First-principles data

formula, theory, ΔE vs. initial structure [eV]
"Si: the Si(001) surface with 1 P and 2 H added, and 2 Si removed, structure c40b70", PBEsol, 0.03